We ran PBEsol ΔSCF on r2SCAN+rVV10 geometries on a Cl atom (in Cl3Zr; bonded to Zr, and to Hf of the surface) of the adsorbed product of the step O-H* + ZrCl4 → O-ZrCl3* + HCl on amorphous HfO2 with 6.7 OH per nm² (coverage 0.84 per nm²) (remark: not checked against measurements; one small patch, and a learned potential made the glass; the product may have lower forms) and found that its Cl 2p3/2 binding energy shift relative to Cl bonded to Zr in gas-phase ZrCl₄ is -2.85 eV.

When a Cl atom (in AlCl2; bonded to Al) of reacted AlCl3 (split into AlCl2 (on Ga and N) and Cl (on Ga)) on bare GaN(10-10) (coverage 1.01 per nm²) is calculated with PBEsol ΔSCF on r2SCAN+rVV10 geometries (remark: not checked against measurements; other products may be lower), the Cl 2p3/2 binding energy shift relative to Cl bonded to Al in gas-phase AlCl₃ is -2.04 eV.